* BaNi₂Sb₂ [I4/mmm, No. 139]: r2SCAN+rVV10 flat-surface absorptance averaged over the solar spectrum 48 %, plasmonic FOM (−Re ε/Im ε) at 633 nm 0.21, R at 633 nm 50 %, visible light transmittance of a film 10 nm thick 47 %, reflectance difference between polarizations at 633 nm 12 points, second-highest principal plasma energy divided by the highest 0.99
* orthorhombic CaF₂, compare: structure: LDA against the same structure ΔE (LDA) relative to the lower-lying structure reported for this attempt 31 meV/atom
* In₄Te₅ [P3̄m1, No. 164]: r2SCAN+rVV10 flat-surface absorptance averaged over the solar spectrum 53 %, plasmonic FOM (−Re ε/Im ε) at 1064 nm 0.61, R at 1064 nm 53 %, visible light transmittance of a film 10 nm thick 29 %, reflectance difference between polarizations at 1064 nm 26 points
* AlLi₂Pt [F4̄3m, No. 216]: phonons alone in PBEsol, at 300 K, with spin-orbit coupling electron-phonon resistivity at 300 K (SOC included) 7.57 μΩ-cm, electron MFP at 300 K, SOC included 12.6 nm
* O₆Sr₂TiZr [P4/mmm, No. 123]: DFT-HSE06 calculated band-gap energy 3.35 eV
* TiMo2B4 [Immm]: linear response in PBEsol electron-phonon coupling parameter λ_el-ph 0.41
* B₂O₁₂W₃ [Cm, No. 8]: DFT-HSE06 calculated minimum direct band gap 3.83 eV
* AsCa₃O₁₈Sb₅ [P321, No. 150]: DFT-r2SCAN formation energy from the elements -1.99 eV/atom
* Ca₂Cu₃NaSb₃ [P6̄m2, No. 187]: phonons alone in r2SCAN, at 300 K electron mean free path λ at 300 K (r2SCAN) 17.3 nm
* BaSn4O2(BO3)2 [C2/c]: r2SCAN with independent particles and HSE06's gap independent-particle electronic dielectric constant 4.18, polarization anisotropy of the absorption onset 0.90 eV, theoretical maximum solar cell efficiency for a film 500 nm thick 6.9 %, α at λ = 589 nm 0.13 per μm
* Au₂Ca [Imma, No. 74]: r2SCAN+rVV10 calculated band-gap energy 0.00 eV
* AgF₆NO [R3, No. 146]: r2SCAN+D4 calculated minimum direct band gap 1.88 eV